Crystal	Space group	Case	Theory	Result
ordered Mg0.75Zn0.25Te	#215	-	Boltzmann equation in r2SCAN	relative coherence contribution to the lattice thermal conductivity at room temperature (BTE, r2SCAN) 0.98 %; lattice thermal conductivity anisotropy ratio κ_max/κ_min at room temperature (BTE, r2SCAN) 1.00; minimum over directions of the r2SCAN lattice thermal conductivity (LTC) at room temperature 11.65 W/m-K; r2SCAN Boltzmann-equation mean phonon linewidth relative to frequency at room temperature 0.92 %; directionally averaged lattice thermal conductivity κL at room temperature from the r2SCAN phonon BTE 11.65 W/m-K
Ca6O8Sn	#225	-	DFT-HSE06	calculated E_gap 4.91 eV
La2PSi	#63	temperature: 600, mass of: La, mass: 30.0	Boltzmann equation in r2SCAN, with La's mass set to 30	average frequency-normalised phonon broadening at 600 K from Boltzmann transport in r2SCAN with a modified mass for one element 1.61 %; relative coherence contribution to the lattice thermal conductivity at 600 K (BTE, r2SCAN, one element's mass changed) 3.98 %; Γ_4ph/Γ_total of heat-carrying phonons at 600 K (r2SCAN, BTE, mass of one element changed) 20.3 %; phonon MFP at 50% κL accumulation at 600 K from the r2SCAN BTE with the atomic mass of one element modified 17.5 nm
SrMg2Bi2	P-3m1	-	r2SCAN+rVV10	shear modulus μ 26 GPa; Young's modulus E 64 GPa
α-bismuth tetratitanate	-	-	DFT-r2SCAN	net magnetic moment μ 0.00 μ_B/atom
V3Al2C	P4132	-	DFT-r2SCAN	volume 12.2 Å³/atom
AgGaSe4Zn2	#121	-	HSE06 with spin-orbit coupling where it matters, at 300 K	valence-band DOS effective mass md* from HSE06 0.80 m₀
monoclinic ScOF	P21/c	-	DFT-HSE06	calculated E_gap 6.45 eV